Computed values

At the DFT-PBE level, ZnHfO$_{3}$ (R3c, #161) shows a unit-cell parameter a of 5.329 Å, a c-axis lattice parameter of 14.46 Å, a ρ$_{calc}$ of 8.176 g cm⁻³, a mean nearest-neighbour distance of 2.018 Å and an average nearest-neighbor distance around Zn (CN = 3) of 2.006 Å.
According to DFT-PBEsol, Cs$_{4}$AgAu$_{3}$O$_{4}$ (Fmm2, #42) has an E$_{form}$ of -0.84 eV atom⁻¹.
At the DFT-PBE level, Bi substituting for Hf in monoclinic HfO2 (P21/c) (1 in 8) shows a unit-cell parameter a of 5.214 Å, a unit-cell parameter b of 5.251 Å, a c-axis lattice parameter of 5.417 Å, a ⟨d$_{NN}$⟩ (dopant site, 7-fold coordination) of 2.291 Å and a per-atom volume change ΔV/V$_{0}$ of 3.140 %.
At the AM05 level, a neutral B interstitial defect in cubic Mg$_{2}$Ge (magnesium-rich, 24 atoms/cell) (remark: doubtful: it includes the strain energy of another functional's geometry) shows a ΔE$_{f}$ of 3.07 eV.
At the mBJ level, a Hf dopant on a Sc site in ScAlO$_{3}$ perovskite (Pnma, #62) (with 25% hafnium) (remark: doubtful) shows a total spin moment per cell of 1 μ_B.
At the DFT-PBEsol level, Si3Ge2Sn (P3m1) shows a unit-cell parameter a of 4.026 Å and a c-axis lattice parameter of 9.883 Å.
According to DFT-r2SCAN, Ag substituting for Au in AuSb2 (Pa-3) (1 in 8) has a density of states within about 0.4 eV of the Fermi energy of 0.397 states/eV per atom.
According to DFT-PBE, an In dopant on a Si site (site 1 of 2) in ordered Hf$_{0.5}$Zr$_{0.5}$SiO$_{4}$ (I-4, #82) (1 out of 4) has a unit-cell parameter a of 4.896 Å, a c-axis lattice parameter of 10.61 Å, a ⟨d$_{NN}$⟩ (dopant site, 4-fold coordination) of 2.033 Å and a per-atom volume change ΔV/V$_{0}$ of 6.260 %.
At the DFT-PBE level, the (100) surface of ZrO2 (Pca21) (7.9 Å film) (remark: doubtful: it includes the strain energy of another functional's geometry) shows a γ$_{surf}$ of 1.28 J/m^2. Experimentally, ZrO2 (monoclinic, P21/c) has a mean surface energy of 1.9 J/m² (surface enthalpy, derived from calorimetric data).
According to DFT (LDA), a (100)-oriented surface of ordered GaP$_{0.8}$Sb$_{0.2}$ (I-4m2, #119) (7.9 Å slab) has a valence band maximum below the vacuum level of 4.69 eV.
According to PBE+D3, neutral Ga on the In site (site 3 of 3) in ordered In$_{0.5}$Ga$_{0.5}$As (Amm2, #38) (32-site supercell, all Δμ = 0 relative to the elemental phases) (remark: doubtful: it includes the strain energy of another functional's geometry) has a ΔE$_{f}$ of -0.25 eV.
At the DFT-r2SCAN level, an As dopant on a Sb site in InSb (1 out of 16) shows a unit-cell parameter a of 6.530 Å, a ⟨d$_{NN}$⟩ (dopant site, 4-fold coordination) of 2.688 Å and a per-atom volume change ΔV/V$_{0}$ of -1.214 %.
According to HSE06@PBE, the (0001) surface of hexagonal La2O3 (P-3m1) (6.0 Å film) has a calculated minimum direct energy gap of 5.523 eV. In the lab, La2O3 (C-form, Ia-3) shows an optical gap of 5.6 eV (film, onset of strong absorption, UV absorption edge).
According to DFT (LDA), a Ga dopant on a Si site in ordered TiSi$_{0.5}$Ge$_{0.5}$ (C2/m, #12) (1 out of 7) (remark: doubtful: it includes the strain energy of another functional's geometry) has an energy of substitution of 0.09 eV.
According to DFT-PBE, AgSe$_{3}$ (Im-3m, #229) (remark: doubtful) has a density of states within about 0.4 eV of the Fermi energy of 0.514 states/eV per atom.
At the DFT-PBE level, a (110)-oriented film of CdO (film thickness ~8 Å) (remark: doubtful) shows a density of states within about 0.2 eV of the Fermi energy of 0.158 states/eV per atom.
At the DFT-r2SCAN level, a Sn dopant on a Ti site (site 1 of 2) in ordered Zr$_{0.4}$Ti$_{0.6}$N (R-3m, #166) (1 out of 12) shows a density of states within about 0.4 eV of the Fermi energy of 0.400 states/eV per atom.
At the DFT (LDA) level, Hf on a lattice site in body-centered cubic Li (1 out of 54) (remark: doubtful: it includes the strain energy of another functional's geometry) shows an energy of substitution of 2.24 eV.
At the PW91 level, a Sn dopant on an As site in Na$_{3}$AsS$_{4}$ (I-43m, #217) (1 out of 4) (remark: doubtful: it includes the strain energy of another functional's geometry) shows an energy of substitution of 0.34 eV.
According to PET-MAD-S 1.6 (machine-learned potential), N substituting for C (site 1 of 2) in Zr5Al2C3 (R-3m) (1 in 9) has an energy of substitution of -2.05 eV.
At the DFT-PBEsol level, the (001) surface of K2MnF4 (I4/mmm) (6.6 Å film) shows a mean nearest-neighbour distance of 2.288 Å, a separation of the film's two opposite outermost atomic planes of 4.148 Å and a minimum interatomic distance of 2.074 Å.
At the MACE-MPA-0 (machine-learned potential) level, neutral Ga on the Al site (site 3 of 3) in InGa$_{2}$Al$_{3}$N$_{6}$ (P3m1, #156) (36-site supercell, all Δμ = 0 relative to the elemental phases) shows a ΔE$_{f}$ of 1.84 eV.
According to DFT-PBEsol, ZrB$_{2}$ (Cmmm, #65) has a density of states within about 0.4 eV of the Fermi energy of 0.095 states/eV per atom, a direction-averaged Drude plasma frequency of 4.395 eV and a direction-averaged ρλ of 23.42 10⁻¹⁶ Ω m².
According to MACE-MPA-0 (machine-learned potential), a P dopant on an As site in thortveitite-type Mg$_{2}$As$_{2}$O$_{7}$ (C2/m, #12) (1 out of 6) has an energy of substitution of -3.89 eV.
At the DFT-PBE level, a (110)-oriented surface of B3 ZnO (9.8 Å slab) shows a CBM depth below vacuum of 4.80 eV. Experimentally, ZnO (P63mc) has an electron affinity of 4.35 eV (approximate).
At the DFT (LDA) level, a Ga dopant on a Si site (site 2 of 2) in ordered Ge$_{0.5}$Si$_{2.5}$N$_{4}$ (I-4, #82) (1 out of 10) shows a unit-cell parameter a of 6.488 Å, a c-axis lattice parameter of 6.599 Å, a ⟨d$_{NN}$⟩ (dopant site, 4-fold coordination) of 1.908 Å and a per-atom volume change ΔV/V$_{0}$ of 1.927 %.
At the HSE06@PBE level, a (100)-oriented film of MgF$_{2}$ (film thickness ~9 Å) shows a CBM depth below vacuum of 2.76 eV.
According to Tersoff (force field), a (11-20)-oriented surface of C$_{3}$Si (R3m, #160) (4.3 Å slab) has a γ$_{surf}$ of 1.30 J/m^2.
According to PET-OMAD-S (machine-learned potential), a (11-20)-oriented surface of wurtzite ZnS (P6$_{3}$mc, #186) (5.7 Å slab) has a γ$_{surf}$ of 0.49 J/m^2.
At the PET-MAD-S 1.6 (machine-learned potential) level, the (110) surface of TiTaSi4 (F222) (4.1 Å film) shows a γ$_{surf}$ of 2.07 J/m^2.
According to SevenNet-l3i5 (machine-learned potential), Hf5SiN8 (R-3m) has an E$_{form}$ of -1.46 eV atom⁻¹.
According to PET-OMat-S (machine-learned potential), Nb$_{2}$CN (P4/mmm, #123) has a ΔH$_{mix}$ relative to NbC (Fm-3m) and NbN (Fm-3m) of -19.81 meV per atom.